Compound; Space group; Theory; Remark; Mixing energy relative to VO2 and TiO2 in the P42/mnm structure [meV/atom]
orthorhombic O8Ti3V; Immm; r²SCAN-L; doubtful: it includes the strain energy of another functional's geometry; 20.18